First-principles data

| Compound | Symmetry | System | Method | Remark | Result |
|---|---|---|---|---|---|
| hydroxylated m-ZrO2(001) at a bridging OH coverage of 7.5 nm⁻² | - | surface O atom (bonded to 2 Zr, and to Hf of the adsorbate; 0.7 Å below the adsorbate-free surface's top heavy atom) beside the adsorbed product of the step O-Hf(NEtMe)3* + H2O → O-Hf(NEtMe)2(OH)* + HNEtMe (earlier: Hf(NEtMe)4 binds at O-H and loses NEtMe as HNEtMe), at a coverage of 0.93/nm² | r²SCAN on r²SCAN+rVV10 geometries | the product may have lower forms | Bader charge of O (ground state) -1.32 e; Bader charge of O (with the core hole, counting its charge) -0.81 e |
| monoclinic hafnium oxide | P21/c, monoclinic | Si-Zr pair (Si(Hf)–Zr(Hf)), charge 0, atom: O with 1 Si at 1.70 Å, 1 Zr at 2.37 Å and 2 Hf at 2.43 to 2.77 Å, 1.7 Å from the defect | r²SCAN | - | Bader charge of O (ground state) -1.51 e; change in the Bader charge of O (from the perfect crystal) -0.16 e |
| SiO2(101) (α-cristobalite, single SiOH: 4.9 nm⁻²) | - | surface O atom (bonded to H and Si, and to Zr of the adsorbate; 0.1 Å above the adsorbate-free surface's top heavy atom) beside intact adsorbed Zr(OEt)4, at a coverage of 0.61/nm² | r²SCAN on r²SCAN+rVV10 geometries | - | Bader charge of O (ground state) -1.50 e; Bader charge of O (with the core hole, counting its charge) -1.06 e |
| bare alpha-Al2O3 (0001) | - | surface O atom (bonded to Al, and to W of the adsorbate; 0.8 Å above the adsorbate-free surface's top heavy atom) beside intact adsorbed WOCl4, at a coverage of 0.73/nm² | r²SCAN on r²SCAN+rVV10 geometries | partly dissociated, with a bond stretched by over 18%; at best metastable, as a reacted form is lower; a bond of the surface opens; less sure, as electrons probably drifted into a level that the hole pulls down | Bader charge of O (with the core hole, counting its charge) -0.76 e |
| hydroxylated hexagonal La2O3(0001), with 10.0 OH per nm² | - | surface O atom (bonded to H and 2 La, and to Zr of the adsorbate; level with the adsorbate-free surface's top heavy atom) beside the adsorbed product of the step O-H* + O-Zr(NMe2)3* → (O)2Zr(NMe2)2* + HNMe2 (earlier: Zr(NMe2)4 binds at O-H and loses NMe2 as HNMe2), coverage 0.83 per nm² | r²SCAN on r²SCAN+rVV10 geometries | one of several forms of this termination; the surface is metastable, as it has a lower form; the product may have lower forms | Bader charge of O (ground state) -1.36 e |